* H_i near the HfO$_2$/GaN(0001) interface, 1.3 Å inside the amorphous HfO$_2$ from interface 1, where it meets the Ga face (0001) of GaN, charge +1 geometry bonded to 1 O, charge -1 geometry bonded to 2 Hf: DFT-HSE06 (remark: one site in one model; shallow levels aren't counted; includes a wider rearrangement of the stack) stable defect charge at E$_F$ − E$_V$ = 0, with E$_V$ that of GaN 1 e, charge state with the lowest formation energy for E$_F$ at the CBM of GaN -1 e
* H_i near the Si$_3$N$_4$/GaN(1-100) interface, 0.8 Å from interface 2 in a-Si$_3$N$_4$, bonded to 1 N for q = +1 and to 1 Ga + 1 Si for q = -1: HISS (remark: one site in one model; shallow levels aren't counted) stable defect charge at E$_F$ − E$_V$ = 0, with E$_V$ that of GaN 1 e, charge state with the lowest formation energy for E$_F$ at the CBM of GaN -1 e
* oxygen vacancy with an added hydrogen atom near the interface of Al$_2$O$_3$ deposited on GaN(0001), interface 1, GaN (0001) (Ga face)/amorphous Al$_2$O$_3$, d = 1.1 Å into the Al$_2$O$_3$: HISS (remark: one site in one model; shallow levels aren't counted; the passivant doesn't stay bonded at the defect; includes a wider rearrangement of the stack; its depth differs with its charge) stable defect charge at E$_F$ − E$_V$ = 0, with E$_V$ that of GaN 3 e, charge state with the lowest formation energy for E$_F$ at the CBM of GaN -1 e
* N vacancy near the interface of pseudomorphic Al$_{0.5}$Ga$_{0.5}$N on GaN(0001), d = 6.0 Å into Al$_{0.5}$Ga$_{0.5}$N from interface 1, (0001) Ga-face of GaN abutting Al$_{0.5}$Ga$_{0.5}$N, NN: 2 Al + 2 Ga: HISS (remark: one site in one model; shallow levels aren't counted) stable defect charge at E$_F$ − E$_V$ = 0, with E$_V$ that of GaN 3 e, charge state with the lowest formation energy for E$_F$ at the CBM of GaN 0.00 e
* Ga dangling bond (backed by three N) with added SH near the interface of Al2SiO5 on GaN(0001), at a depth of 0.8 Å in GaN, measured from interface 1 between its Ga face (0001) and Al$_2$SiO$_5$: HISS (remark: one site in one model; shallow levels aren't counted; a lower structure may be missing; the passivant also bonds to other atoms; a nearby site is lower; a lower state of another sort isn't counted; includes a wider rearrangement of the stack; its depth differs with its charge) stable defect charge at E$_F$ − E$_V$ = 0, with E$_V$ that of GaN 2 e, charge state with the lowest formation energy for E$_F$ at the CBM of GaN 0.00 e
* Ga vacancy near the interface of SiO$_2$ on polar GaN, at a depth of 3.3 Å in GaN, measured from interface 1 between its Ga face (0001) and SiO$_2$: DFT-r2SCAN (remark: one site in one model; shallow levels aren't counted; the defect moves or rebonds away from this site) stable defect charge at E$_F$ − E$_V$ = 0, with E$_V$ that of GaN 3 e, charge state with the lowest formation energy for E$_F$ at the CBM of GaN -3 e